r²SCAN+rVV10 predicts that CrAlSe$_{3}$ (Cmc2$_{1}$, #36) has a modulus of rigidity of 21.5 GPa, a Young's modulus (Y) of 54.8 GPa, a Poisson ratio of 0.27, a mass per unit volume of 4.68 g/cm^3, a K of 34.1 GPa and an A^U of 3.9.

DFT (r2SCAN) gives Zn$_{4}$AgCa$_{2}$Ge$_{3}$ (P$\bar{4}$m2, #115) a modulus of rigidity of 36.5 GPa, a Young's modulus (Y) of 93.4 GPa, a Poisson ratio of 0.28, a mass per unit volume of 5.83 g/cm^3, a K of 70.3 GPa and an A^U of 0.14.

r²SCAN+rVV10 gives LaBi2Cu2O4Te2 (I4/mmm) a modulus of rigidity of 34.1 GPa, a Young's modulus (Y) of 87.3 GPa, a Poisson ratio of 0.28, a mass per unit volume of 7.99 g/cm^3, a K of 62.4 GPa and an A^U of 0.47.

DFT (r2SCAN) predicts that Zr2Fe3Ru (P63/mmc) has a modulus of rigidity of 70.3 GPa, a Young's modulus (Y) of 183 GPa, a Poisson ratio of 0.30, a mass per unit volume of 8.12 g/cm^3, a K of 154 GPa and an A^U of 0.09.

DFT (r2SCAN) gives TiPt4Zn2Ga (P4/mmm) a modulus of rigidity of 46.2 GPa, a Young's modulus (Y) of 129 GPa, a Poisson ratio of 0.39, a mass per unit volume of 14.5 g/cm^3, a K of 199 GPa and an A^U of 11.

DFT (r2SCAN) gives Al$_{4}$Pt$_{2}$Ti (R$\bar{3}$m, #166) a modulus of rigidity of 62.7 GPa, a Young's modulus (Y) of 166 GPa, a Poisson ratio of 0.32, a mass per unit volume of 8.21 g/cm^3, a K of 155 GPa and an A^U of 0.23.

DFT (r2SCAN) predicts that HfCrPtO$_{6}$ (P4$_{2}$nm, #102) has a modulus of rigidity of 94.2 GPa, a Young's modulus (Y) of 250 GPa, a Poisson ratio of 0.33, a mass per unit volume of 8.76 g/cm^3, a K of 240 GPa and an A^U of 2.1.

DFT (r2SCAN) gives Yb$_{2}$C$_{3}$ (I$\bar{4}$3d, #220) a modulus of rigidity of 63.5 GPa, a Young's modulus (Y) of 156 GPa, a Poisson ratio of 0.23, a mass per unit volume of 9.36 g/cm^3, a K of 96.2 GPa and an A^U of 0.21. In the lab, it shows a density of 9.65 g/cm³ (Pu2C3 type, X-ray density; prepared at 70 kbar, 1300 C, X-ray diffraction).

DFT (r2SCAN) predicts that RaF2 (Fm-3m) has a modulus of rigidity of 22.2 GPa, a Young's modulus (Y) of 58.7 GPa, a Poisson ratio of 0.32, a mass per unit volume of 6.72 g/cm^3, a K of 55.5 GPa and an A^U of 0.04. Experimentally, it has a density of 6.75 g/cm³ (C1).

r²SCAN+rVV10 predicts that C30H28B2N2O4 (P-1) has a modulus of rigidity of 5.1 GPa, a Young's modulus (Y) of 13.6 GPa, a Poisson ratio of 0.33, a mass per unit volume of 1.43 g/cm^3, a K of 12.0 GPa and an A^U of 3.1.

r²SCAN+U+rVV10 predicts that VO(HPO4)·2H2O (P21/c) has a modulus of rigidity of 26.0 GPa, a Young's modulus (Y) of 63.9 GPa, a Poisson ratio of 0.23, a mass per unit volume of 2.63 g/cm^3, a K of 34.9 GPa and an A^U of 1.7.

DFT (r2SCAN) predicts that NaMnSb (P4/nmm) has a modulus of rigidity of 20.7 GPa, a Young's modulus (Y) of 51.2 GPa, a Poisson ratio of 0.23, a mass per unit volume of 4.47 g/cm^3, a K of 32.1 GPa and an A^U of 0.34. When it is measured, the density is 4.39 g/cm³ (Cu2Sb type, measured density).

DFT (r2SCAN) gives In$_{2}$CoLa (Cmcm, #63) a modulus of rigidity of 32.5 GPa, a Young's modulus (Y) of 84.5 GPa, a Poisson ratio of 0.30, a mass per unit volume of 8.07 g/cm^3, a K of 70.5 GPa and an A^U of 1.3.

DFT (r2SCAN) gives La$_{2}$ON (R$\bar{3}$m, #166) a modulus of rigidity of 67.5 GPa, a Young's modulus (Y) of 173 GPa, a Poisson ratio of 0.28, a mass per unit volume of 7.19 g/cm^3, a K of 132 GPa and an A^U of 0.11.

DFT (r2SCAN) gives SnGa$_{2}$CaO$_{6}$ (R3, #146) a modulus of rigidity of 70.8 GPa, a Young's modulus (Y) of 186 GPa, a Poisson ratio of 0.31, a mass per unit volume of 5.86 g/cm^3, a K of 161 GPa and an A^U of 0.69.

DFT (r2SCAN) gives CuRb$_{4}$Si$_{2}$O$_{7}$ (P$\bar{1}$, #2) a modulus of rigidity of 17.1 GPa, a Young's modulus (Y) of 44.5 GPa, a Poisson ratio of 0.30, a mass per unit volume of 3.68 g/cm^3, a K of 35.7 GPa and an A^U of 1.4.